Calculated properties

We ran rev-vdW-DF2 on the band of the Hf-O stretch of OH bonded to Hf (mixed with the Hf-O stretch of O bonded to two Hf; skeletal bend at Hf bonded to five O; one mode per cell) at the reacting site after the step Hf-O-H* + HfCl4 → Hf-O-HfCl3* + HCl (earlier: HfCl4 binds at O-H and loses Cl as HCl, then H2O replaces the grafted group's Cl with OH, releasing HCl (three times)) on low-cristobalite SiO₂(101) (single-silanol coverage: 4.9 nm⁻²) (simulation cell of 1.6 nm²) (remark: not checked against measurements; the product may have lower forms) and found that its per-cell infrared absorption intensity for light polarized normal to the surface is 2.7 km/mol.
When the band of the symmetric As-Cl stretch of Cl bonded to As (one mode per cell) at the reacting site after the step AsCl3(g) → AsCl2* + Cl* (at the two atoms of one dimer (bare Si and bare Si)) on otherwise Cl-covered Si(001)-2×1 (2.4 nm² cell) is calculated with r2SCAN+rVV10 (remark: not checked against measurements; this method's intensities are noisy on Si and Ge, and weak ones by twofold or more; the product may have lower forms), the per-cell infrared absorption intensity for light polarized normal to the surface is 12 km/mol.
We ran r2SCAN+rVV10 on the band of the scissor of NH2 bonded to Si (one mode per cell) at the reacting site after the step N-MoCl4* + NH3 → N-MoCl3(NH2)* + HCl (earlier: MoCl5 binds at N-H and loses Cl as HCl; one surface proton had also moved) on NH₂/NH-terminated β-Si₃N₄(0001) (6.0 NH₂ nm⁻², 6.0 NH nm⁻²) (simulation cell of 1.5 nm²) (remark: not checked against measurements; the product may have lower forms) and found that its per-cell infrared absorption intensity for light polarized normal to the surface is 23 km/mol.